Simulation summary

[r2SCAN] GaAuI4 [I-4, #82], fixed AgGaI4 cell (remark: doubtful): average nearest-neighbor distance at the 4-coordinate Au site = 2.801 Å
[r2SCAN] AlCdAuTe3 [Cm, #8]: average nearest-neighbor distance at the 4-coordinate Au site = 2.744 Å